Compound & Symmetry & Functional & Cell length a [angstrom] & Unit-cell edge length c [angstrom] \\
\hline
tetragonal Rh$_{5}$In$_{7}$ & I4mm, tetragonal & r2SCAN & 8.691 & 6.257 \\